TaV2C2 (space group Fddd, No. 70) | r2SCAN | formation energy -0.6 eV atom⁻¹
Hf3O5 (space group P21, No. 4) | r2SCAN | formation energy -3.5 eV atom⁻¹
Nb5Fe3 (space group Im-3m, No. 229) | r2SCAN | formation energy 0.1 eV atom⁻¹
Sr5As2S2 (space group P-4m2, No. 115) | r2SCAN | formation energy -1.8 eV atom⁻¹